Computed values

Formula	System	Method	Remark	Total EI cross section (50 eV) [Å²]	Total EI cross section (70 eV) [Å²]	Total EI cross section (100 eV) [Å²]	Total EI cross section (200 eV) [Å²]	Total EI cross section (500 eV) [Å²]	Total EI cross section (1000 eV) [Å²]
gaseous Au(CNMe)	name: (methyl isocyanide)gold	binary-encounter-Bethe (BEB) theory on G0W0 levels//ωB97X-D3(BJ)	not checked against measurements	13.9	14.4	14.0	11.3	6.71	4.10
gaseous CI3	name: triiodomethyl radical	binary-encounter-Bethe (BEB) theory on G0W0 levels//ωB97X-D3(BJ)	not checked against measurements	18.7	18.3	16.7	12.1	6.62	3.90
gaseous Ir(MeCp)	name: (methylcyclopentadienyl)iridium	binary-encounter-Bethe (BEB) theory on G0W0 levels//ωB97X-D3(BJ)	not checked against measurements	23.9	24.5	23.4	18.3	10.6	6.40